Computed values

According to r2SCAN, tetragonal samarium arsenate (SmAsO4) (I41/amd) (at 300 kelvin) has a lattice thermal conductivity along the a axis of 9.9 W/mK, a lattice thermal conductivity along [010] of 9.9 W/mK and a κph ∥ c of 13 W/mK.